r2SCAN on HSE06 geometries predicts that Cr on Ga's site in zinc-blende GaP in F-43m (charge -2, spin 5/2, about Td symmetry, nucleus: Ga with 4 P at 2.35 to 2.36 Å, 7.72 Å from the atom with the most spin, mean of 12 alike) (remark: the isotropic part lacks core polarization; in a test radical the isotropic part was over 25% off the all-electron value) has an isotropic ⁶⁹Ga hyperfine coupling a of 3.54 MHz and an axial ⁶⁹Ga hyperfine coupling b (A∥ = a + 2b) of 0.13 MHz.